At the DFT-PBEsol level, the (010) face of Mo3Nb2Ta (Cmm2, No. 35) (11.4 Å film) shows a WF of 4.61 eV.

At the rVV10 level, NpOI (P4/nmm) (remark: doubtful) shows an electronic density of states near the Fermi level (within about 0.2 eV) of 1.284 states/eV per atom and a spin polarisation near the Fermi level of 100 %.

At the DFT-r2SCAN level, the neutral point defect N_i in Al2WNb3C2 (P3m1, No. 156) (32-atom cell) shows an electronic density of states near the Fermi level (within about 0.4 eV) of 0.361 states/eV per atom.

At the DFT-r2SCAN level, the neutral point defect V_Zn (site 3 of 5) in Zn5Cd2BeTe8 (R3m, No. 160) (48-atom cell, from the pure elements) shows a ΔE_f of 2.54 eV.

At the DFT (LDA) level, the (010) face of In2S3 (indium(III) sulfide) (P21/m, No. 11) (13.6 Å film) shows an ionization potential (IP) of 5.89 eV.

According to DFT-HSE06, Nb2Ag2Se5S (Amm2, No. 38) has a calculated E_gap of 0.00 eV.

At the DFT-PBEsol level, Mo substituting for Si in chalcopyrite MgSiP2 (I-42d) (1 in 16) shows a calculated HOMO-LUMO gap of 0.116 eV.

According to DFT-PBEsol, Ce2Pd4CuGa3 (P-4m2) has a volume per atom of 18.0 A^3/atom.

According to DFT-PBEsol, Co2SrN2 (I4/mcm, No. 140) (remark: doubtful: the cell is unstable against strain in DFT) has a single-crystal elastic constant C11 of 244.2 GPa, a single-crystal elastic constant C12 of 321.4 GPa, a single-crystal elastic constant C13 of 28.61 GPa, a single-crystal elastic constant C33 of 86.40 GPa and a single-crystal elastic constant C44 of 12.17 GPa.

At the MACE-MPA-0 (machine-learned potential) level, the point defect Cu_Au (next to 6 Al and 4 Au) in Al2Au3 (Pnma, No. 62) (1 in 24) shows an energy of substitution of 0.61 eV.

According to BEEF-vdW, a neutral Ga vacancy (site 2 of 2) in Ga3Al4N7 (C2/m) (42-atom cell, from the pure elements) (remark: doubtful: it includes the strain energy of another functional's geometry) has a ΔE_f of 4.11 eV.

According to vdW-DF2, the (11-20) face of Zn2Au2YSr (P-3m1, No. 164) (9.1 Å film) (remark: doubtful: it includes the strain energy of another functional's geometry) has a surface energy per unit area of 0.79 J m-2.

At the r2SCAN+D3(BJ) level, an isolated sheet of ScTeI (Pmmn, No. 59) (1 layer) shows a cleavage energy E_cl of 0.24 J m-2.

At the DFT-PBEsol level, the (100) face of WV (Cmmm, No. 65) (13.8 Å film) shows a net magnetization of 0.20 μB/atom.

At the DFT-PBEsol level, the (110) surface of Hf2FeIn (P4/mmm) (6.4 Å film) shows a surface energy per unit area of 1.62 J m-2.

At the r2SCAN+D3(BJ) level, the neutral point defect Cu_Y (next to 2 Cu and 5 Pd) in CuPd3Y4 (Pmm2, No. 25) (32-atom cell) shows an electronic density of states near the Fermi level (within about 0.4 eV) of 0.647 states/eV per atom.

According to DFT (LDA), a sheet of WMoS3Se (C2/m) (1 layer) (remark: doubtful) has a m_h* (harmonic average over directions) of 2.986 m0.

At the PET-OMat-S (machine-learned potential) level, Mo3Co (Pm-3n) shows a volume per atom of 14.5 A^3/atom.

At the DFT-HSE06 level, La3Ni2Ge2 (Immm) shows a calculated E_gap of 0.00 eV.

According to r2SCAN+D3(BJ), SnIrBaGe (P4/nmm, No. 129) has a volume per atom of 26.6 A^3/atom.

At the SCAN+rVV10 level, a (110) film of Au2Al (about 10 Å thick, with Hg for the outermost Au) shows a WF of 4.80 eV.

According to DFT-r2SCAN, the point defect In_Ga (9-fold site) in Ga6NiCa (P4/mmm, No. 123) (1 in 24) has an energy of substitution of 0.38 eV.

At the HSE12+SOC level, the (100) face of InZn2LaMg (I-4m2, No. 119) (4.4 Å film) shows a calculated E_gap of 0.00 eV.

At the HISS level, a (100) film of CaPd4In2 (about 8 Å thick (on the ordered crystal's own axes)) shows a calculated E_gap of 0.00 eV.